[AM05] BiLa14Mg (space group P4/mmm), neutral lanthanum vacancy defect (Vac_La) (site 5 of 5), relative to the pure elements, supercell of 32 atoms (remark: doubtful: it includes the strain energy of another functional's geometry): E_f = 1.74 eV
[r2SCAN+SOC] ZnPd2Sr (space group C2/m), neutral interstitial zinc (Zn_i), relative to the pure elements, supercell of 36 atoms (remark: doubtful: it includes the strain energy of another functional's geometry): E_f = 2.16 eV
[DFT (LDA)] BiSc4Se3 (space group Pmmm), neutral interstitial selenium (Se_i), relative to the pure elements, supercell of 32 atoms (remark: doubtful: it includes the strain energy of another functional's geometry): E_f = 0.68 eV
[PET-OMat-S (machine-learned potential)] NbHf6C7 (space group R-3m), neutral carbon vacancy defect (Vac_C) (site 3 of 4), relative to the pure elements, supercell of 42 atoms: E_f = 1.12 eV
[SOGGA] Al4CdP4Se (space group R3m), neutral aluminum vacancy defect (Vac_Al) (site 4 of 4), relative to the pure elements, supercell of 40 atoms: E_f = 4.84 eV
[r2SCAN+rVV10] PbTi2Ba3O9 (space group P-3m1), neutral oxygen vacancy defect (Vac_O) (next to 2 Ti), relative to the pure elements, supercell of 30 atoms: E_f = 2.12 eV
[DFT (PBEsol)] Tl13Na3K8 (space group R-3m), neutral thallium vacancy defect (Vac_Tl) (next to 5 K, 1 Na and 6 Tl), relative to the pure elements, supercell of 24 atoms: E_f = 0.93 eV
[hybrid DFT (HSE06)] GaAg2BaGe (space group P4/nmm), neutral barium vacancy defect (Vac_Ba), relative to the pure elements, supercell of 30 atoms (remark: doubtful: it includes the strain energy of another functional's geometry): E_f = 3.60 eV
[MACE-MPA-0 (machine-learned potential)] Al3Fe2Ca (space group Cmcm), neutral nitrogen interstitial (N_i), relative to the pure elements, supercell of 24 atoms: E_f = -1.19 eV
[rVV10] W3TaS5Se3 (space group Cm), neutral sulfur-on-selenium antisite (S_Se) (site 1 of 3), relative to the pure elements, supercell of 24 atoms: E_f = -0.61 eV
[vdW-DF3-opt2] Zn3HgS4 (space group R3m), neutral zinc-on-mercury antisite (Zn_Hg) (site 1 of 2), relative to the pure elements, supercell of 48 atoms (remark: doubtful: it includes the strain energy of another functional's geometry): E_f = -1.63 eV
[rVV10] NbOCl2Br (space group C2), neutral niobium vacancy defect (Vac_Nb), relative to the pure elements, supercell of 30 atoms: E_f = 10.16 eV
[optB88-vdW] IrHf6Sb2 (space group P31m), neutral hafnium vacancy defect (Vac_Hf) (13-fold site), relative to the pure elements, supercell of 27 atoms (remark: doubtful: it includes the strain energy of another functional's geometry): E_f = 2.15 eV
[DFT (r2SCAN)] SnIn2MnO6 (space group R3), neutral interstitial manganese (Mn_i), relative to the pure elements, supercell of 40 atoms: E_f = 3.25 eV
[rev-vdW-DF2] Ba2AuN2 (space group P-1), neutral Ba vacancy, 30-atom cell, from the pure elements (remark: doubtful: it includes the strain energy of another functional's geometry): E_f = 3.05 eV
[hybrid DFT (HSE06)] Sn2SSe (space group R3m), neutral tin vacancy defect (Vac_Sn) (next to 3 S), relative to the pure elements, supercell of 28 atoms (remark: doubtful: it includes the strain energy of another functional's geometry): E_f = 0.74 eV
[hybrid DFT (HSE06)] AlGa3Ir4 (space group P4/mmm), neutral iridium-on-gallium antisite (Ir_Ga) (site 1 of 2), relative to the pure elements, supercell of 32 atoms (remark: doubtful: it includes the strain energy of another functional's geometry): E_f = 2.11 eV
[DFT (r2SCAN)] InTi3 (space group Fm-3m), neutral titanium vacancy defect (Vac_Ti) (next to 8 Ti), Ti-rich limit, 32-atom supercell: E_f = 1.28 eV
[r2SCAN+D3(BJ)] WNbS3Te (space group Pm), neutral tellurium-on-tungsten antisite (Te_W), relative to the pure elements, supercell of 36 atoms: E_f = 3.92 eV
[WC] Na2AgAsS4 (space group I-4), neutral S-on-Ag antisite, 32-atom cell, from the pure elements (remark: doubtful: it includes the strain energy of another functional's geometry): E_f = 0.81 eV
[DFT (r2SCAN)] SnNiRhLaSb (space group P4/nmm), neutral rhodium-on-antimony antisite (Rh_Sb), relative to the pure elements, supercell of 30 atoms: E_f = 2.61 eV
[LAK] NbHf2C3 (space group P-3m1), neutral hafnium vacancy defect (Vac_Hf), relative to the pure elements, supercell of 24 atoms (remark: doubtful: it includes the strain energy of another functional's geometry): E_f = 7.83 eV
[r2SCAN+SOC] GaZrSe (space group P4/nmm), neutral interstitial gallium (Ga_i), relative to the pure elements, supercell of 24 atoms (remark: doubtful: it includes the strain energy of another functional's geometry): E_f = 0.71 eV
[DFT (r2SCAN)] BiYMg2O6 (space group R3), neutral oxygen vacancy defect (Vac_O) (site 2 of 2), relative to the pure elements, supercell of 40 atoms: E_f = 3.35 eV
[PET-OMat-S (machine-learned potential)] Ti3ZrTe8, neutral zirconium-on-titanium antisite (Zr_Ti) in a sheet, relative to the pure elements, supercell of 36 atoms: E_f = -0.51 eV
[r2SCAN+D3(BJ)-ATM] Bi5SbS3Te6, neutral sulfur vacancy defect (Vac_S) (site 1 of 3) in a sheet, relative to the pure elements, supercell of 30 atoms (remark: doubtful: it includes the strain energy of another functional's geometry): E_f = 1.68 eV
[r2SCAN+rVV10] Mo3WS2Se6 (space group Pm), neutral selenium vacancy defect (Vac_Se) (site 1 of 6), relative to the pure elements, supercell of 24 atoms: E_f = 3.07 eV
[PET-OMat-S (machine-learned potential)] Sn2Cd2AsSb3 (space group C2), neutral helium interstitial (He_i), relative to the pure elements, supercell of 32 atoms: E_f = 0.39 eV
[DFT (PBEsol)] InPtMg2Sr (space group I4mm), neutral magnesium-on-platinum antisite (Mg_Pt), relative to the pure elements, supercell of 25 atoms: E_f = 2.11 eV
[MS0] WMg2SrN4 (space group Pmn21), neutral interstitial magnesium (Mg_i), relative to the pure elements, supercell of 32 atoms (remark: doubtful: it includes the strain energy of another functional's geometry): E_f = 4.59 eV
[r2SCAN+D4] Ag4LaMg2Ca (space group R-3m), neutral magnesium-on-lanthanum antisite (Mg_La), relative to the pure elements, supercell of 32 atoms (remark: doubtful: it includes the strain energy of another functional's geometry): E_f = 0.68 eV
[DFT (PBEsol)] Ga2Al4AsSb5 (space group P3m1), neutral Al vacancy (site 2 of 4), 36-atom cell, from the pure elements (remark: doubtful): E_f = 2.11 eV